Calculated properties

- AlGaNSb (Cc, No. 9), (010) facet, 3.7 Å thick layer: r2SCAN surface energy σ 0.3 J/m²
- Sn₄AgSe₅ (I4/m, No. 87): PBEsol+D3 electronic density of states near the Fermi level (within about 0.2 eV) 0.348 states/eV per atom
- marcasite-type ruthenium dinitride: HSE12 computed band gap 0.0 eV
- La₃PSe₂ (Immm, No. 71), (001) facet, 12.8 Å thick layer: PBEsol work function φ 2.6 eV
- HfCo2Al5 (I4/mmm), Au substituting for Co, 1 in 8: LDA electronic density of states near the Fermi level (within about 0.4 eV) 0.427 states/eV per atom
- Tl2MoO4 (C2), V substituting for Mo, 1 in 4: AM05 (remark: doubtful: it includes the strain energy of another functional's geometry) substitutional energy 0.9 eV
- ScHf2Ir9 (P4/mmm), neutral Ir vacancy (site 1 of 4), 24-atom cell: PBEsol electronic density of states near the Fermi level (within about 0.4 eV) 0.844 states/eV per atom
- PtNi8 (I4/mmm), (100) surface, 15.0 Å film: HSE06 (remark: doubtful: the cells may be in different spin or electronic states, so their differences needn't come from the stated change) magnetic moment 0.8 μB per atom
- CuPd₆Co₄Fe (Pmm2, No. 25): PBEsol electronic density of states near the Fermi level (within about 0.4 eV) 1.078 states/eV per atom, spin polarization ratio near the Fermi energy -68.19 %, largest local magnetic moment (spin contribution) 2.993 μ_B
- Sc₈As₂Se₅S (Immm, No. 71): PET-OMAD-S (machine-learned potential) G_H 47.87 GPa, modulus of elasticity (Hill average) 122.5 GPa, highest zone-center phonon frequency of the computed cell 269.1 cm^-1, energy of mixing ΔE_mix (reference states: Sc₄AsSe₃ and Sc₄AsS₃, both in space group Cmmm) 8.882 meV atom⁻¹, Voigt-Reuss-Hill Poisson ratio ν_VRH 0.280, longitudinal sound velocity v_l (polycrystalline) 5.585 km s⁻¹
- ZrHfMg₂N₄ (P2/m, No. 10), Y_Zr center, on 1 of 4 sublattice sites: PBEsol substitutional energy 2.1 eV
- MoRb₂O₂S₂ (C2/c, No. 15), (001) facet, 4.2 Å thick layer: LDA EA 3.0 eV
- GaY₆Te₅ (C2/m, No. 12), (010) facet, 19.2 Å thick layer: r2SCAN surface energy σ 0.7 J/m²
- Al₂La₈Ge (C2/m, No. 12), (010) facet, 7.8 Å thick layer: r2SCAN surface energy σ 0.8 J/m²
- ErLiS₂ (R3̄m, No. 166), (112̄0) facet, 3.9 Å thick layer: HSE06 (remark: doubtful: this k-mesh is coarse for a metal) ionization energy 6.2 eV
- Nb₂Ta₃CN₄ (P3m1, No. 156), N_C× center, 40 atoms per supercell, pure elements as reference: r2SCAN formation enthalpy -2.1 eV
- D03 AlV₃, (110) facet, 6.4 Å thick layer: PBEsol work function φ 4.6 eV
- IrRu₂W (Cmcm, No. 63): rev-vdW-DF2 electronic density of states near the Fermi level (within about 0.4 eV) 0.688 states/eV per atom
- WMoCrC3 (P3m1), neutral W-on-Mo antisite, 24-atom cell: r2SCAN average outward relaxation of the first-neighbor shell around the defect -0.004 Å, greatest distance moved by any host atom 0.005 Å
- Ba3Ag8Ga3 (P-1): HSE06 electronic density of states near the Fermi level (within about 0.4 eV) 0.432 states/eV per atom
- LuH₂O₂Cl (Pnma, No. 62), P_O center (site 1 of 2), on 1 of 16 sublattice sites: DD-RSH-CAM (remark: doubtful) computed largest eigenvalue gap in the neighborhood of the Fermi level 2.992 eV
- In₄N₃As (Cm, No. 8): HSE06 electronic density of states near the Fermi level (within about 0.4 eV) 0.061 states/eV per atom
- orthorhombic perovskite VCaO₃, Na_V center, on 1 of 8 sublattice sites: HSE06 (remark: doubtful: the cell isn't fully relaxed) substitutional energy 1.5 eV
- InLa₄Ge (P2₁/m, No. 11), Laᵢ× center, 24 atoms per supercell, pure elements as reference: HSE06 (remark: doubtful: it includes the strain energy of another functional's geometry) formation enthalpy 0.9 eV
- Ga₆InAs₇ (Cm, No. 8): HSE06 computed largest eigenvalue gap in the neighborhood of the Fermi level 0.886 eV, computed E_LUMO − E_HOMO 0.886 eV
- Pb₅SSe₄ (I4/m, No. 87), (100) facet, 9.6 Å thick layer: PET-OMat-S (machine-learned potential) surface energy σ 0.2 J/m²
- RuTiO₃ (R3̄, No. 148): DD-r2SCANH computed largest eigenvalue gap in the neighborhood of the Fermi level 1.113 eV, computed E_LUMO − E_HOMO 1.113 eV
- IrPd₃Ca₆Sr₄ (P1, No. 1): r2SCAN volume 32 Å³ per atom
- AlIn₂P₃ (Cm, No. 8): HSE06 lattice parameter a 7.041 Å, lattice constant b 12.20 Å, c 7.044 Å, mass density 4.069 g cm⁻³, ⟨d_NN⟩ 2.438 Å, cell angle beta (conventional cell) 109.4 deg
- InBiAg₂S₄ (Pmn2₁, No. 31), Hg_In center, on 1 of 4 sublattice sites: PBEsol (remark: doubtful) total magnetic moment per cell 0.420 μ_B, largest local magnetic moment (spin contribution) 0.034 μ_B
- PdAl2 (Fm-3m), Sb substituting for Pd, 1 in 16: r2SCAN (remark: doubtful) substitutional energy 1.8 eV
- AlGa₅N₆ (C222, No. 21), V_Ga× center (site 1 of 3), 24 atoms per supercell, pure elements as reference: LDA (remark: doubtful: it includes the strain energy of another functional's geometry) formation enthalpy 7.0 eV